formula  case  method  remark  EB(O 1s) (adsorbate-free surface E_vac = 0, calibrated to one experimental line) [eV]  O 1s chemical shift referenced to the substrate's own O 1s line [eV]  O 1s BE shift from the substrate line (initial-state part only) [eV]  relaxation contribution to the O 1s chemical shift with respect to the substrate peak [eV]
OH-terminated amorphous Al₂O₃ (7.2 OH nm⁻²)  surface O atom (bonded to 3 Al; accepting an H bond from N; 2.5 Å below the adsorbate-free surface's top heavy atom) beside reacted ZrCp(NMe2)3 (turned into C11H24N3Zr (with H from the slab, on O)), coverage 0.45 × 10¹⁴ cm⁻²  r²SCAN ΔSCF on r²SCAN+rVV10 geometries  its lab check passed, but had no case like this; one small patch, and a learned potential made the glass; the surface is metastable, as it has a lower form; other products may be lower  535.42  -0.61  -0.42  -0.19
amorphous HfO2 with 6.7 OH per nm²  surface O atom (bonded to 2 H and Hf; donating an H bond to O; 1.1 Å below the adsorbate-free surface's top heavy atom) beside intact adsorbed NbCl5, coverage 0.84 per nm²  r²SCAN ΔSCF on r²SCAN+rVV10 geometries  its lab check passed, but had no case like this; one small patch, and a learned potential made the glass; a bond of the surface opens  538.20  3.86  2.20  1.66